Within r²SCAN+U, mullite-type YMn₂O₅ is found to have a directionally averaged linear thermal expansion coefficient αL at 200 K of 5.4 ppm/°C, a directionally averaged linear thermal expansion coefficient αL at 300 K of 7.0 ppm/°C, a directionally averaged linear thermal expansion coefficient αL at 400 K of 7.8 ppm/°C, a directionally averaged linear thermal expansion coefficient αL at 500 K of 8.3 ppm/°C, a directionally averaged linear thermal expansion coefficient αL at 700 K of 8.8 ppm/°C and a directionally averaged linear thermal expansion coefficient αL at 1000 K of 9.0 ppm/°C. Within r²SCAN, Ba(O2)3 (space group C2/c) is found to have a directionally averaged linear thermal expansion coefficient αL at 100 K of 36.0 ppm/°C, a directionally averaged linear thermal expansion coefficient αL at 200 K of 47.0 ppm/°C and a directionally averaged linear thermal expansion coefficient αL at 300 K of 49.0 ppm/°C. Bi4 In2 S9 (space group P3̄c1, no. 165) was studied in r²SCAN+rVV10, where its directionally averaged linear thermal expansion coefficient αL at 100 K equals 6.5 ppm/°C, its directionally averaged linear thermal expansion coefficient αL at 200 K equals 9.2 ppm/°C, its directionally averaged linear thermal expansion coefficient αL at 300 K equals 10.0 ppm/°C, its directionally averaged linear thermal expansion coefficient αL at 400 K equals 10.3 ppm/°C, its directionally averaged linear thermal expansion coefficient αL at 500 K equals 10.5 ppm/°C and its directionally averaged linear thermal expansion coefficient αL at 700 K equals 10.6 ppm/°C. Within r²SCAN+rVV10, chalcopyrite CdSnAs₂ is found to have a directionally averaged linear thermal expansion coefficient αL at 100 K of 2.3 ppm/°C, a directionally averaged linear thermal expansion coefficient αL at 200 K of 4.6 ppm/°C, a directionally averaged linear thermal expansion coefficient αL at 300 K of 5.2 ppm/°C, a directionally averaged linear thermal expansion coefficient αL at 400 K of 5.5 ppm/°C, a directionally averaged linear thermal expansion coefficient αL at 500 K of 5.6 ppm/°C and a directionally averaged linear thermal expansion coefficient αL at 700 K of 5.7 ppm/°C. Experiment gives it a linear thermal expansion coefficient of 4.7 10⁻⁶/K (300 K). β-V₃S was studied in r²SCAN, where its directionally averaged linear thermal expansion coefficient αL at 1000 K equals 9.6 ppm/°C and its directionally averaged linear thermal expansion coefficient αL at 1300 K equals 9.8 ppm/°C. Within r²SCAN, ordered Mg₀.₅Zn₀.₅O (space group Pmc2₁, no. 26) is found to have a directionally averaged linear thermal expansion coefficient αL at 1000 K of 7.1 ppm/°C and a directionally averaged linear thermal expansion coefficient αL at 1300 K of 7.2 ppm/°C. Within r²SCAN+rVV10, ordered Mg₀.₇₅Cd₀.₂₅Te (space group P4̄3m, no. 215) is found to have a directionally averaged linear thermal expansion coefficient αL at 1000 K of 5.5 ppm/°C and a directionally averaged linear thermal expansion coefficient αL at 1300 K of 5.6 ppm/°C. ZnAl2O4 spinel (space group Fd-3m) was studied in r²SCAN, where its directionally averaged linear thermal expansion coefficient αL at 100 K equals 1.0 ppm/°C, its directionally averaged linear thermal expansion coefficient αL at 200 K equals 3.8 ppm/°C, its directionally averaged linear thermal expansion coefficient αL at 300 K equals 5.7 ppm/°C, its directionally averaged linear thermal expansion coefficient αL at 400 K equals 6.8 ppm/°C, its directionally averaged linear thermal expansion coefficient αL at 500 K equals 7.4 ppm/°C and its directionally averaged linear thermal expansion coefficient αL at 700 K equals 8.0 ppm/°C. In experiments on it, the linear thermal expansion coefficient is 6 10⁻⁶/K (gahnite, normal spinel, 313 K). Within r²SCAN, Cr3Si-type Mo₃Al is found to have a directionally averaged linear thermal expansion coefficient αL at 100 K of 3.0 ppm/°C, a directionally averaged linear thermal expansion coefficient αL at 200 K of 5.3 ppm/°C, a directionally averaged linear thermal expansion coefficient αL at 300 K of 6.0 ppm/°C, a directionally averaged linear thermal expansion coefficient αL at 400 K of 6.3 ppm/°C, a directionally averaged linear thermal expansion coefficient αL at 500 K of 6.5 ppm/°C and a directionally averaged linear thermal expansion coefficient αL at 700 K of 6.7 ppm/°C. Measurements on it find a linear thermal expansion coefficient of 7.7 10⁻⁶/K. Within r²SCAN, cubic GaN is found to have a directionally averaged linear thermal expansion coefficient αL at 100 K of 0.7 ppm/°C, a directionally averaged linear thermal expansion coefficient αL at 200 K of 2.4 ppm/°C, a directionally averaged linear thermal expansion coefficient αL at 300 K of 3.8 ppm/°C, a directionally averaged linear thermal expansion coefficient αL at 400 K of 4.7 ppm/°C, a directionally averaged linear thermal expansion coefficient αL at 500 K of 5.2 ppm/°C and a directionally averaged linear thermal expansion coefficient αL at 700 K of 5.6 ppm/°C. Experiment gives GaN (hexagonal, P63mc) a linear thermal expansion coefficient of 5.59 10⁻⁶/K. Within r²SCAN, Ru3 Sn7 (space group Im3̄m, no. 229) is found to have a directionally averaged linear thermal expansion coefficient αL at 100 K of 7.4 ppm/°C, a directionally averaged linear thermal expansion coefficient αL at 200 K of 9.5 ppm/°C, a directionally averaged linear thermal expansion coefficient αL at 300 K of 10.0 ppm/°C, a directionally averaged linear thermal expansion coefficient αL at 400 K of 10.2 ppm/°C, a directionally averaged linear thermal expansion coefficient αL at 500 K of 10.3 ppm/°C and a directionally averaged linear thermal expansion coefficient αL at 700 K of 10.4 ppm/°C. LuWO4 (space group P2/c) was studied in r²SCAN+U, where its directionally averaged linear thermal expansion coefficient αL at 1000 K equals 8.5 ppm/°C and its directionally averaged linear thermal expansion coefficient αL at 1300 K equals 8.6 ppm/°C. Within r²SCAN, Nb (space group Im3̄m, no. 229) is found to have a directionally averaged linear thermal expansion coefficient αL at 1000 K of 8.9 ppm/°C and a directionally averaged linear thermal expansion coefficient αL at 1300 K of 9.1 ppm/°C. Within r²SCAN, beta-Mg₂Si is found to have a directionally averaged linear thermal expansion coefficient αL at 100 K of 6.6 ppm/°C, a directionally averaged linear thermal expansion coefficient αL at 200 K of 12.0 ppm/°C, a directionally averaged linear thermal expansion coefficient αL at 300 K of 13.8 ppm/°C, a directionally averaged linear thermal expansion coefficient αL at 400 K of 14.4 ppm/°C, a directionally averaged linear thermal expansion coefficient αL at 500 K of 14.8 ppm/°C and a directionally averaged linear thermal expansion coefficient αL at 700 K of 15.1 ppm/°C. In experiments on it, the linear thermal expansion coefficient is 15.5 10⁻⁶/K. β-SrAl₂O₄ (space group P6₃, no. 173) was studied in r²SCAN, where its directionally averaged linear thermal expansion coefficient αL at 1000 K equals 7.4 ppm/°C and its directionally averaged linear thermal expansion coefficient αL at 1300 K equals 7.6 ppm/°C. Within r²SCAN, B6 C3 Nb7 (space group Cmmm, no. 65) is found to have a directionally averaged linear thermal expansion coefficient αL at 1300 K of 7.8 ppm/°C.